Calculated properties

formula & symmetry & functional & mean distance d$_{avg}$ of the 12 nearest atoms from the Fe site [angstrom] \\
\hline
Pt$_{2}$Pd$_{2}$Fe$_{5}$ & No. 12 & PBEsol & 2.627 \\
Co$_{2}$Pd$_{3}$Fe$_{4}$ & No. 12 & PBEsol & 2.593 \\